DFT results

[r2SCAN+rVV10] amorphous-like RuO2 layer on Ru(0001) with 3.8 surface OH per nm² (modelling Ru's native oxide), tetrakis(dimethylamido)zirconium adsorbed, 1.57 nm² supercell (remark: includes a change of the surface's moments; includes a rearrangement of the surface; one patch of a glass that a learned potential made): shortest zirconium–oxygen distance, from the molecule to the surface = 2.17 Å, shortest nitrogen–ruthenium distance, from the molecule to the surface = 2.06 Å, maximum Zr-N bond strain in the molecule on adsorption = 11 %, net Bader charge of the adsorbed molecule = 0.65 e
[transition-state theory on HSE06-D3(BJ)//r2SCAN+rVV10] amorphous MoO3 with 4.1 OH per nm² (a model of molybdenum's native oxide), carrying the product of Ru(chd)(CO)3 → Ru(chd)(CO)2* + CO, H2 adsorbed, 1.46 nm² cell, gas at 10 Pa (remark: not checked against measurements; its electronic state is in doubt; one patch of a glass that a learned potential made; the precursor's own reaction is doubtful): log10 θeq of the intact molecule at 250 °C, neglecting reactions = -8.5
[transition-state theory on optB88-vdW//r2SCAN+rVV10] amorphous SiO2 surface with an OH density of 4.1 nm⁻², reaction [C6H5O]* + Ru(tmm)(CO)3 → [C6H5O]Ru(tmm)(CO)2* + CO (Ru(tmm)(CO)3 = tricarbonyl(trimethylenemethane)ruthenium) at a full inhibitor layer of phenol (bound by phenol + OH* → C6H5O* + H2O; 4.1 per nm²), less one molecule per cell,, at a gas pressure of 10 Pa, in a 1.45 nm² simulation cell (remark: not checked against measurements; from a constrained structure, not a true saddle; one patch of a glass that a learned potential made; the slab has a lower form; with estimated vibrations): log10(r_net / s⁻¹) per site at 150 °C, competing reactions neglected = -21.5, log10(r_net / s⁻¹) per site at 250 °C, competing reactions neglected = -17.7, log10(r_net / s⁻¹) per site at 350 °C, competing reactions neglected = -15.1
[r2SCAN+rVV10] Si(100)-(2×1), with one H on each dimer atom, carrying the product of Si-H* + RuCp2 → Si-Ru(C5H5)* + CpH, H2 adsorbed, 1.18 nm² supercell (remark: not checked against measurements): molecular ΔE_ads (negative for binding) = -0.03 eV
[transition-state theory on HSE06-D3(BJ)//r2SCAN+rVV10] native cobalt oxide, modelled as wurtzite CoO(0001) with 5.7 bridging OH/nm², reaction O-[C6H11]* + HfCl4 → O-HfCl3* + [C6H11]Cl at a full inhibitor layer of 3-hexyne (bound by hexyne + H* → C6H11*; 2.8 per nm²), at a gas pressure of 10 Pa, in a 1.40 nm² simulation cell (remark: not checked against measurements; from a constrained structure, not a true saddle; with estimated vibrations): log10(k/s⁻¹) from the adsorbed state at 250 °C = -17.7
[transition-state theory on optB88-vdW//r2SCAN+rVV10] bare TiN(100), RuO4 adsorbed on a full inhibitor layer of octylphosphonic acid (bound by OctPO3H2 → PC8H18O3* + ½ H2; 5.0 per nm²), less one molecule per cell,, 1.78 nm² cell, gas at 10 Pa (remark: not checked against measurements; its electronic state is in doubt; with estimated vibrations): log10 θeq of the intact molecule at 250 °C, neglecting reactions = 0.0
[optB88-vdW//r2SCAN+rVV10] clean Ru(0001) surface, reaction Ru(tmm)(CO)3 → Ru(tmm)(CO)2* + CO* (Ru(tmm)(CO)3 = tricarbonyl(trimethylenemethane)ruthenium) at a full inhibitor layer of benzoic acid (bound by PhCOOH → C7H5O2* + ½ H2; 1.9 per nm²), 1.57 nm² supercell (remark: not checked against measurements; the inhibitors move aside, over an unknown barrier): reaction energy to the adsorbed products, relative to the separated reactants = -0.81 eV
[rev-vdW-DF2//r2SCAN+rVV10] clean Mo(110) surface, dicarbonyl(methylcyclopentadienyl)(nitrosyl)molybdenum adsorbed on a full inhibitor layer of aniline (bound by aniline → C6H6N* + ½ H2; 2.6 per nm²), 1.54 nm² supercell (remark: not checked against measurements): molecular ΔE_ads (negative for binding) = -0.62 eV
[transition-state theory on optB88-vdW//r2SCAN+rVV10] hexagonal-phase La2O3(0001) hydroxylated to 10.0 OH groups/nm², reaction Ru(dmbd)(CO)3 → Ru(dmbd)(CO)2* + CO (Ru(dmbd)(CO)3 = tricarbonyl(2,3-dimethylbutadiene)ruthenium), at a gas pressure of 10 Pa, in a 1.20 nm² simulation cell (remark: r2SCAN+rVV10 missed its lab check on sticking probabilities; a lower path may exist; the slab has a lower form; the surface has many forms, and lower ones may exist): Arrhenius activation energy for reaction from the adsorbed state (250 °C) = 1.34 eV, log10(k/s⁻¹) from the adsorbed state at 250 °C = -0.4, decadic logarithm of the reverse reaction rate constant, k in s⁻¹, at 250 °C = 5.1, log10 of the reaction probability at 250 °C = -10.7
[transition-state theory on rev-vdW-DF2//r2SCAN+rVV10] clean Cu(111) surface, reaction C12H28NSi* + H2O → SiMe2(nOct)(NMe2) + OH* at a full inhibitor layer of (dimethylamino)dimethyl(octyl)silane (bound by SiMe2(nOct)(NMe2) → SiC12H28N* + ½ H2; 1.3 per nm²), at a gas pressure of 10 Pa, in a 1.48 nm² simulation cell (remark: r2SCAN+rVV10 missed its lab check on layers' densities and losses): Arrhenius activation energy of the gaseous product's desorption step, 250 °C = 1.37 eV, 250 °C desorption rate constant of the gaseous product, as log10(k/s⁻¹) = 6.3
[HSE06-D3(BJ)//r2SCAN+rVV10] amorphous Al2O3 with 7.2 OH per nm², reaction O-[C3H9Si]* + MoO2(acac)2 → O-MoO(acac)2(O[C3H9Si])* (MoO2(acac)2 = bis(acetylacetonato)dioxomolybdenum) at a full inhibitor layer of (dimethylamino)trimethylsilane (bound by SiMe3(NMe2) + H* → SiC3H9* + C2H7N; 2.7 per nm²), less one molecule per cell,, 1.11 nm² cell (remark: not checked against measurements; an unconfirmed saddle; crowded by its periodic images; one patch of a glass that a learned potential made; the slab has a lower form): surface reaction barrier starting from the adsorbed state = 2.88 eV
[transition-state theory on optB88-vdW//r2SCAN+rVV10] amorphous HfO2 surface with an OH density of 6.7 nm⁻², reaction [C2H5O]* + Hf(MeCp)2Me(OMe) → Me* + [C2H5O]Hf(MeCp)2(OMe) (Hf(MeCp)2Me(OMe) = methoxo(methyl)bis(methylcyclopentadienyl)hafnium) at a full inhibitor layer of ethanol (bound by EtOH + OH* → C2H5O* + H2O; 5.9 per nm²), less one molecule per cell,, at a gas pressure of 10 Pa, in a 1.19 nm² simulation cell (remark: not checked against measurements; from a constrained structure, not a true saddle; one patch of a glass that a learned potential made; with estimated vibrations): log10(k/s⁻¹) from the adsorbed state at 250 °C = -17.3
[transition-state theory on ωB97M-V//r2SCAN+rVV10] amorphous Ta2O5 (4.7 OH per nm²) after chemisorption of molybdenocene dihydride (MoCp2H2) as O-MoH(C5H5)2* at O-H* sites with release of H2, reaction MoH(C5H5)2* + H2 → MoH2(C5H5)2* + H* (with that H on an atom that held the fragment, and then MoC10H12 leaves to the gas), at a gas pressure of 10 Pa, in a 1.27 nm² simulation cell (remark: not checked against measurements; a lower path may exist; an upper limit; one patch of a glass that a learned potential made; the precursor's own reaction is doubtful; the slab has a lower form): log10(r_net / s⁻¹) per site at 150 °C, competing reactions neglected = -9.1, log10(r_net / s⁻¹) per site at 250 °C, competing reactions neglected = -6.7, log10(r_net / s⁻¹) per site at 350 °C, competing reactions neglected = -5.0, log10(r_net / s⁻¹) per site at 450 °C, competing reactions neglected = -3.8
[rev-vdW-DF2//r2SCAN+rVV10] clean W(110) surface, reaction MoO2Cl2 → MoO2Cl2* (between the inhibitors) at a full inhibitor layer of ethanol (bound by EtOH → C2H5O* + ½ H2; 6.7 per nm²), less one molecule per cell,, 1.48 nm² supercell (remark: not checked against measurements; the adsorbed precursor is ionized, so this holds only at about one per cell; the inhibitors move aside, over an unknown barrier; the reference layer relaxed to a lower form; the top may be a constrained point on the way into the layer): surface reaction barrier starting from the adsorbed state = 0.56 eV
[transition-state theory on optB88-vdW//r2SCAN+rVV10] 4H-SiC(0001), with one H on each top Si atom, (1-ethyl-1,4-cyclohexadiene)(ethylbenzene)ruthenium adsorbed, 0.98 nm² cell, gas at 10 Pa (remark: not checked against measurements; crowded by its periodic images; on the hexagonally stacked one of this polytype's two terraces): log10 θeq of the intact molecule at 250 °C, neglecting reactions = -4.9
[r2SCAN+rVV10] NH2/OH/NH-terminated amorphous Si2N2O (1.7, 3.4 and 3.4 groups/nm², respectively), reaction N-H* + Mo(PhEt)2 → N-Mo(PhEt)(PhEt·H)* (Mo(PhEt)2 = bis(ethylbenzene)molybdenum), 1.18 nm² supercell (remark: this method missed its lab check on barriers; a lower path may exist; crowded by its periodic images; its edge-sharing tetrahedra may be unusually reactive; one patch of a glass that a learned potential made; the slab has a lower form): surface reaction barrier starting from the adsorbed state = 2.32 eV, transition-state energy relative to the separated reactants = 1.35 eV